First-principles data

Formula; Case; Theory; Stretched Ru-O bond length in the TS geometry (bond breaking) [Å]; abs(ν_imag) at the TS, rigid slab [cm-1]; net Bader charge on the adsorbate in the activated complex [e]; ΔZPE‡ (forward) [eV]
surface reaction Ru(acac)2(CO)2* -> Ru(acac)(CO)2* + acac* on the (0001) surface of Ru precovered with 5.0 CH3 per nm²; 1.59 nm² cell, acac: acetylacetonate; rev-vdW-DF2; 2.82; 82; -1.37; -0.05